Simulation summary

When tetragonal Ir₂Pd (No. 139) (-3% [001] uniaxial strain) is calculated with PET-OMAD-S (machine-learned potential), the average volume per atom is 14.1 A^3/atom.